Computed values

- WMoS3Se in P3m1, Mo-site Fe (Fe_Mo), 1 in 4: PBE0 calculated largest gap near E_F 0.736 eV, calculated E_LUMO − E_HOMO 0.736 eV, total spin moment m_s of the cell 2 μ_B, largest local magnetic moment (spin contribution) 2.990 μ_B